When ordered Sc<sub>0.5</sub>Al<sub>0.5</sub>N (Pna2<sub>1</sub>) is calculated with r²SCAN+rVV10, the average volume per atom is 12 Å³ per atom.